Calculated properties

At the r2SCAN meta-GGA level, Ho3PbN [Pm-3m] shows a density of 10.95 g/cm³, an energy above competing phases of 62 meV/atom and a states at Fermi level of 0.54 per eV per atom.

At the r2SCAN meta-GGA level, triclinic KGdMo<sub>2</sub>O<sub>8</sub> shows a density of 4.95 g/cm³, an energy above competing phases of -36 meV/atom and a cohesive energy of 5.85 eV/atom.

According to r2SCAN meta-GGA, tellurantimony (Sb<sub>2</sub>Te<sub>3</sub>) has a density of 6.08 g/cm³, an energy above competing phases of -36 meV/atom and a cohesive energy of 2.51 eV/atom. Experiment gives it a density of 6.57 g/cm³ and a cohesive energy of 2.53 eV per atom (heats of formation).

At the r2SCAN+rVV10 level, BiSc(BO<sub>3</sub>)<sub>2</sub> [No. 148] shows a density of 5.46 g/cm³, an energy above competing phases of 3 meV/atom and a cohesive energy of 6.33 eV/atom.

According to r2SCAN meta-GGA, TiFeCoSi [No. 216] has a density of 6.83 g/cm³, an energy above competing phases of 37 meV/atom, a cohesive energy of 5.25 eV/atom and a states at Fermi level of 0.26 per eV per atom.

At the r2SCAN+rVV10 level, SrAc<sub>2</sub>Bi<sub>9</sub> [No. 123] shows a density of 10.42 g/cm³, an energy above competing phases of 17 meV/atom, a cohesive energy of 3.31 eV/atom and a states at Fermi level of 0.49 per eV per atom.

At the r2SCAN meta-GGA level, K<sub>2</sub>B<sub>2</sub>Se<sub>7</sub> [No. 15] shows a density of 3.66 g/cm³, an energy above competing phases of -28 meV/atom and a cohesive energy of 3.50 eV/atom.

According to r2SCAN meta-GGA, Mg<sub>3</sub>(AsO<sub>4</sub>)<sub>2</sub> [No. 166] has a density of 4.22 g/cm³, an energy above competing phases of 39 meV/atom and a cohesive energy of 4.78 eV/atom.

According to r2SCAN meta-GGA, Ni<sub>5</sub>RhIn<sub>3</sub>Pb<sub>3</sub> [No. 25] has a density of 10.34 g/cm³, an energy above competing phases of 55 meV/atom, a cohesive energy of 3.79 eV/atom and a states at Fermi level of 0.55 per eV per atom.

At the r2SCAN meta-GGA level, AlGeO3 [P-31m] shows a density of 4.20 g/cm³, an energy above competing phases of 18 meV/atom and a cohesive energy of 5.64 eV/atom.

At the r2SCAN+rVV10 level, CaGa2Se4 [P-3m1] shows a density of 4.56 g/cm³, an energy above competing phases of 91 meV/atom and a cohesive energy of 3.81 eV/atom. In experiments on CaGa2Se4 (BaIn2Se4 type, Fddd), the density is 4.68 g/cm³ (directly measured density).

At the r2SCAN+rVV10 level, Cd<sub>2</sub>ZnSe<sub>3</sub> [No. 44] shows a density of 5.56 g/cm³, an energy above competing phases of 8 meV/atom and a cohesive energy of 2.83 eV/atom.

At the r2SCAN meta-GGA level, KGaTe<sub>2</sub> [No. 122] shows a density of 4.15 g/cm³, an energy above competing phases of 35 meV/atom and a cohesive energy of 2.87 eV/atom.

According to r2SCAN meta-GGA, ZrVW [No. 74] has a density of 10.33 g/cm³, an energy above competing phases of 11 meV/atom, a cohesive energy of 6.18 eV/atom and a states at Fermi level of 1.17 per eV per atom.

According to r2SCAN meta-GGA, PrCr2Al20 [Fd-3m] has a density of 3.48 g/cm³, an energy above competing phases of 13 meV/atom and a states at Fermi level of 0.42 per eV per atom.

According to r2SCAN meta-GGA, MnNi<sub>6</sub>Al [No. 123] has a density of 8.14 g/cm³, an energy above competing phases of 8 meV/atom, a cohesive energy of 4.65 eV/atom and a states at Fermi level of 0.49 per eV per atom.

At the r2SCAN+rVV10 level, BiInTe3 [P21/m] shows a density of 6.01 g/cm³, an energy above competing phases of 109 meV/atom and a cohesive energy of 2.78 eV/atom.

At the r2SCAN meta-GGA level, Sc16MnAl47 [I4/mmm] shows a density of 3.10 g/cm³, an energy above competing phases of 5 meV/atom, a cohesive energy of 4.17 eV/atom and a states at Fermi level of 0.32 per eV per atom.

At the r2SCAN+rVV10 level, ReTe<sub>2</sub> [No. 2] shows a density of 9.40 g/cm³, an energy above competing phases of 60 meV/atom and a cohesive energy of 4.44 eV/atom. Measurements on ReTe2 (orthorhombic, Pbca) find a density of 9.712 g/cm³ (X-ray density).

At the r2SCAN meta-GGA level, Bi<sub>3</sub>PtTa<sub>12</sub>O<sub>36</sub> [No. 1] shows a density of 8.78 g/cm³, an energy above competing phases of 56 meV/atom and a cohesive energy of 6.74 eV/atom.

According to r2SCAN meta-GGA, SmPd2Ga [Pnma] has a density of 9.58 g/cm³, an energy above competing phases of -19 meV/atom and a states at Fermi level of 0.48 per eV per atom.

At the r2SCAN meta-GGA level, Ti<sub>3</sub>FePd<sub>12</sub> [No. 187] shows a density of 10.44 g/cm³, an energy above competing phases of 2 meV/atom, a cohesive energy of 4.78 eV/atom and a states at Fermi level of 0.15 per eV per atom.

According to r2SCAN meta-GGA, ordered inverse spinel Zn<sub>2</sub>SnO<sub>4</sub> [No. 91] has a density of 6.42 g/cm³, an energy above competing phases of 8 meV/atom and a cohesive energy of 4.24 eV/atom. In experiments on Zn2SnO4 (spinel, Fd-3m), the density is 6.393 g/cm³ (X-ray density).

At the r2SCAN+rVV10 level, RbGdPdO<sub>3</sub> [No. 12] shows a density of 7.01 g/cm³, an energy above competing phases of -1 meV/atom and a cohesive energy of 5.20 eV/atom.

At the r2SCAN meta-GGA level, FeIn<sub>2</sub> [No. 123] shows a density of 7.61 g/cm³, a cohesive energy of 3.09 eV/atom and a states at Fermi level of 0.25 per eV per atom.

At the r2SCAN meta-GGA level, mackinawite (FeS) (without spin polarization) shows a density of 4.39 g/cm³, a cohesive energy of 4.12 eV/atom and a states at Fermi level of 0.405 per eV per atom. As measured, FeS (mackinawite, P4/nmm) has a density of 4.3 g/cm³ (natural mineral, minor Ni, calculated from X-ray cell). As measured, FeS (phase not stated) has a cohesive energy of 792 kJ/mol, or 4.1 eV per atom (heats of formation).

At the r2SCAN meta-GGA level, Ag<sub>16</sub>Zn<sub>8</sub>Si<sub>7</sub>O<sub>28</sub>(AsO<sub>4</sub>) [No. 1] shows a density of 5.98 g/cm³, an energy above competing phases of 33 meV/atom, a cohesive energy of 4.40 eV/atom and a states at Fermi level of 0.03 per eV per atom.

At the r2SCAN+rVV10 level, Tl2BeCl4 [Pnma] shows a density of 5.21 g/cm³, an energy above competing phases of -13 meV/atom and a cohesive energy of 3.46 eV/atom.

According to r2SCAN meta-GGA, YPt<sub>3</sub>P [No. 99] has a density of 13.50 g/cm³, an energy above competing phases of -14 meV/atom, a cohesive energy of 6.02 eV/atom and a states at Fermi level of 0.40 per eV per atom.

At the r2SCAN meta-GGA level, Ba3InIr2O9 [P63/mmc] shows a density of 8.30 g/cm³, an energy above competing phases of -3 meV/atom, a cohesive energy of 5.20 eV/atom and a states at Fermi level of 0.25 per eV per atom.

At the r2SCAN meta-GGA level, TaNb6Au [Pm-3] shows a density of 10.73 g/cm³, an energy above competing phases of 10 meV/atom, a cohesive energy of 6.29 eV/atom and a states at Fermi level of 1.47 per eV per atom.

According to r2SCAN meta-GGA, ZrFeSi<sub>2</sub> [No. 64] has a density of 5.88 g/cm³, an energy above competing phases of 32 meV/atom, a cohesive energy of 5.53 eV/atom and a states at Fermi level of 0.46 per eV per atom.